DFT results

CuAu-I ordered InGaAs2 (space group P-4m2), As on Ga's site, In and Ga in alternate (001) planes (the real alloy is mostly random), charge 0, atom: As with 4 As at 2.58 to 2.63 Å, part of the defect
functional: r2SCAN ΔSCF
remark: such values missed their lab check; one k-point can split like atoms by about 0.3 eV
change in arsenic 3d binding energy from its perfect-crystal value: 1.10 eV
initial-state term of ΔEB(As 3d) (defective minus perfect crystal): 1.20 eV
screening contribution to the As 3d binding-energy shift with respect to the pristine crystal: -0.10 eV